Calculated properties

LiAg2Ga [Fm-3m, cubic], Cd dopant on an Ag site (Cd_Ag), 1 of 16 replaced; vdW-DF-C09 (remark: doubtful: it includes the strain energy of another functional's geometry); ΔE_sub: 0.10 eV
Co2ZrSi2 [I4/mmm, tetragonal]; DFT-PBE (remark: doubtful: it includes the strain energy of another functional's geometry); enthalpy of formation: -0.79 eV/atom
ordered HgTe0.25S0.75 [P-43m, cubic], neutral S vacancy (V_S), calculated in a cell of 32 atoms; PBE0; theoretical widest gap in the density of states around E_F: 1.748 eV; theoretical E_gap (HOMO-LUMO): 1.748 eV
SrMgSe2 [R-3m], neutral Mg interstitial, under -1.5% of biaxial strain in the (0001) plane ({111} on the underlying cubic axes), 28-atom cell; DFT-PBE (remark: doubtful); theoretical widest gap in the density of states around E_F: 2.123 eV